| compound | symmetry | case | theory | result | experiment |
|---|---|---|---|---|---|
| Ge2TeS3 | C2 | +0.5% uniaxial strain along [010] | WC | theoretical minimum direct energy gap 1.741 eV | - |
| orthorhombic AgSbSe | Pnma, no. 62 | uniaxially strained by -1.6% along [001] | HSE06 | theoretical minimum direct energy gap 0.680 eV | - |
| orthorhombic scandium tantalate | Cmmm, no. 65 | +2% axial strain along [010] at fixed cross-section | B3LYP | theoretical minimum direct energy gap 4.153 eV | - |
| 6H-zinc sulfide | - | uniaxially strained by +1.5% along [11-20] | r2SCAN | theoretical minimum direct energy gap 2.677 eV | unstrained ZnS (6H, P63mc): band gap 3.84 eV |
| trigonal PbBa2S3 | P-3m1, no. 164 | - | r²SCAN50 | theoretical minimum direct energy gap 5.002 eV | - |
| CaLaAgS2Se | Cmcm | - | r2SCAN | theoretical minimum direct energy gap 2.116 eV | - |
| tetragonal Zn2Cd2MgO5 | I-4m2, no. 119 | ε_biax = -1.6% in the (001) plane | HSE06 | theoretical minimum direct energy gap 1.896 eV; median energy of optical transitions 8.616 eV | - |
| tetragonal Mg2SeS | P-4m2, no. 115 | uniaxially strained by -2% along [100] | PBEsol+D3(BJ) | theoretical minimum direct energy gap 2.730 eV | - |